DFT results

Co2Ta2Hf3 [C2/m] / AM05 / calculated band gap: 0.00 eV
Co3Ni4 [I4/mmm] / PET-OMat-S (machine-learned potential) / bulk modulus: 187 GPa
SnZrCu4S6 [Cm] / TASK / calculated smallest direct gap: 0.441 eV
ordered Ta1.5Nb0.5O5 [P1], ε_[100] = -1.5%, uniaxial / PBEsol / calculated band gap: 2.88 eV
Al4N2AsSb [P3m1] / PBEsol / lattice constant a: 3.168 Å / lattice constant c: 14.59 Å / density: 4.355 g/cm³ / mean distance to the nearest neighbour: 2.161 Å / shortest distance from N to its first shell of neighbours: 1.896 Å / longest distance from N to its first shell of neighbours: 1.974 Å
La4Mg3Ge [P4/mmm], biaxial ε_∥ = +1.5%, (110) plane / r²SCAN / lattice constant a: 4.006 Å / lattice constant c: 15.35 Å / density: 4.729 g/cm³ / mean distance to the nearest neighbour: 3.308 Å / shortest distance from Mg to its first shell of neighbours: 3.416 Å / longest distance from Mg to its first shell of neighbours: 4.006 Å
RbBrCl2 [R-3m], biaxial ε_∥ = -2%, (0001) plane / HSE06 / calculated band gap: 3.77 eV
Os2PO5 [I41/amd], ε_[001] = -2%, uniaxial / PBEsol / density of states within about 0.4 eV of the Fermi level: 0.122 states/eV per atom / uniaxial stress, positive in tension: -2.708 GPa